According to MACE-MPA-0+D3(BJ) (machine-learned potential), GaAlS3 (R32) (remark: without LO-TO splitting) has a maximum zone-center phonon frequency (no LO-TO splitting) of 378 cm^-1. According to optB86b-vdW+U, trigonal Li2MnN2 (#164) (+0.75% [1-100] uniaxial strain) has a magnetization M of 0.60 μB/atom. At the vdW-DF level, orthorhombic YSc2InN4 (#47) (remark: doubtful) shows a directionally averaged hole effective mass (harmonic mean) of 0.699 m_0. According to PET-MAD-S 1.6 (machine-learned potential), K2CaZnF6 (P4/mmm) has a mean atomic volume of 15.3 Å³ per atom. According to GFN1-xTB (tight binding), Pb3SnTe4 (Cmmm) has an incompressibility of 100 GPa. At the optB88-vdW level, hexagonal Zr3C2 (#194) shows a mean density of states in a window of roughly ±0.2 eV centred on E_F of 0.247 states/eV per atom. According to LDA, a sheet of MgY2H8 has a valence band maximum below the vacuum level of 6.85 eV. At the WC level, a sheet of MoTe2 (-0.8% biaxial strain in its plane) shows a work function φ of 4.52 eV.